Calculated properties

Within G0W0@ωB97X-D3(BJ)//ωB97X-D3(BJ), gaseous HfCpH2 (name: (cyclopentadienyl)dihydridohafnium) (remark: not checked against measurements) is found to have an EB of occupied level 7 (numbered from the HOMO, degenerate levels grouped) of 13.7 eV, an EB of occupied level 8 (numbered from the HOMO, degenerate levels grouped) of 14.1 eV, an EB of occupied level 9 (numbered from the HOMO, degenerate levels grouped) of 14.3 eV, an EB of occupied level 10 (numbered from the HOMO, degenerate levels grouped) of 18.0 eV, an EB of occupied level 11 (numbered from the HOMO, degenerate levels grouped) of 18.5 eV and an EB of occupied level 12 (numbered from the HOMO, degenerate levels grouped) of 23.1 eV. Within r2SCAN on r2SCAN+rVV10 geometries, the reaction S-S + H2O → S-OH + H-S of one molecule with one S-S bond in non-crystalline GeS2 (on average for 3 bonds taken as representative) (remark: barely checked against measurements; a learned potential made the glass; probably about 0.2 eV too low, to judge by coupled cluster on molecules; many such bonds gave no path) is found to have a transition-state energy relative to the gas-phase molecule and pristine glass of 2.68 eV and an ETS − E(lowest state of the molecule beside the bond) of 2.86 eV. Al(CH3)3 adsorbed on the (321) face of molybdenum with an existing adlayer of 1.8 acac/nm² (1.67 nm² cell, acac: acetylacetonate) was studied in optB88-vdW//rev-vdW-DF2 (remark: the same calculation in rev-vdW-DF2 missed its lab check on clean surfaces; an adsorbed state may be short-lived; it may split as it lands; the layer has a lower arrangement that the search missed), where its adsorption energy E_ads (negative = bound) equals -2.12 eV. adsorbed SiCl4 on Si-terminated NbSi2(10-12) carrying 9.1 pre-adsorbed Cl per nm² (1.53 nm² surface supercell) was studied in RPBE//rev-vdW-DF2 (remark: the same calculation in rev-vdW-DF2 missed its lab check on clean surfaces; the surface itself rearranges; the layer rearranges into a lower form than its reference; the layer has a lower arrangement that the search missed; the search may have missed a lower arrangement of the layer; may include a further rebuilding of the surface), where its adsorption energy E_ads (negative = bound) equals 0.20 eV and its ΔΔE_ads vs. clean surface (positive = weaker binding) equals -0.02 eV. Within rev-vdW-DF2, the band of the antisymmetric deformation of CH3 bonded to C (mixed with the umbrella of CH3 bonded to C; the lower in wavenumber of 2 such; one mode per cell) at the reacting site after the step ZnEt2 → ZnEt* + Et* on Ru(0001) surface with a (2×2) overlayer of O in hcp hollows at 0.25 ML coverage (1.0 nm² supercell) (remark: such values missed their lab check in r2SCAN+rVV10; the product may have lower forms) is found to have a harmonic vibrational wavenumber ν̃ of 1318 cm⁻¹. anion-site Se-doped P21/c monoclinic ZrO2 at 1.56% of anion sites (σ = 0, Zr32O63Se supercell) was studied in HSE06 on r2SCAN+rVV10 geometries (remark: not checked against measurements), where its ΔE_HOMO relative to the polar Pca2_1 phase, aligned at the anions equals 0.04 eV and its ΔEC relative to the polar Pca21 phase (aligned at the anions) equals -0.15 eV. An As atom (bonded to 3 H, and to Hf of the surface) of intact adsorbed AsH3 on bare (001) surface of monoclinic HfO2 (at a coverage of 0.95/nm²) was studied in HSE06 ΔSCF on r2SCAN+rVV10 geometries (remark: not checked against measurements; the surface is metastable, as it has a lower form), where its As 3d5/2 CLS relative to As coordinated to 3 H in an isolated AsH3 molecule equals -0.10 eV. a Ti adatom on Rh(111) (before reaction with the surface) was studied in PBEsol (remark: the same calculation in r2SCAN+rVV10 missed its lab check), where its energy released on adsorbing a free atom from vacuum (positive if exothermic) equals 7.09 eV. An O atom (bonded to 1 In and 2 Ga; 3.41 Å from the defect) at interstitial H (charge -1; as H on metal; nearest metals Zn at 1.6 Å, Zn at 1.8 Å, Zn at 3.0 Å, Zn at 3.6 Å and Ga at 3.7 Å) in amorphous indium gallium zinc oxide with an atomic ratio of In:Ga:Zn = 3:1:2 was studied in HSE06 on r2SCAN geometries (remark: such values missed their lab check; a learned potential made the glass; usually not the lowest form at this charge; includes a lasting rearrangement of the glass), where its nuclear quadrupole coupling constant C_Q of ¹⁷O equals 5.33 MHz. Within PBEsol ΔSCF on r2SCAN geometries, an Al atom (bonded to 4 O at 1.78 to 1.90 Å and 1 Mo at 3.14 Å; 2.2 Å from the defect's centre; 2.4 Å into the amorphous Al2O3 from the electrode's outer plane) at an O vacancy (1.2 Å outside the electrode's outer plane) in a stack of Mo(110)–amorphous Al2O3–Mo(110) junction with O added at an areal density of 6.2 nm⁻² (remark: atoms' shifts narrowly missed their lab check; one small model of the interface; the stack has a lower, rebuilt form; the oxide's binding energies are probably too high) is found to have an Al 2p core-electron binding energy (CEBE) from the Fermi level, with one-line calibration to experiment of 74.33 eV. Within ωB97M-V/SMD//B3LYP-D4 with no outer waters, [V(H2O)6]³⁺(aq) + C2H4O7P2⁴⁻(aq) ⇌ [V(C2H5O7P2)(OH)(H2O)3]⁻(aq) + 2 H2O (ligand, in any protonation state: 1-hydroxyethane-1,1-diphosphonate) (remark: this method missed its lab check; the method's mean absolute error on like measurements is 9.3 log units) is found to have a log K for binding at 25 °C of 51.2 and a standard Gibbs free energy of reaction at 25 °C of -292.5 kJ mol⁻¹. the reaction Si3H8* → SiH3SiH2SiH2* + H* on Si-terminated Mo3Si(110) precovered with 8.9 Cl per nm² (1.35 nm² cell) was studied in harmonic transition-state theory on RPBE//rev-vdW-DF2 (remark: the barrier may be too high, as the path starts above the reactants' lowest state; the saddle has no imaginary mode on a rigid slab; the layer rearranges into a higher form than its reference, and a lower one may exist; the barrier may be too low, as DFT didn't follow the whole path; the reactant is unbound in this method, so this means little), where its log10 of the forward rate constant in s⁻¹ at 200 °C equals -16.6, its log10 of the forward rate constant in s⁻¹ at 300 °C equals -11.8 and its log10 of the forward rate constant in s⁻¹ at 400 °C equals -8.5.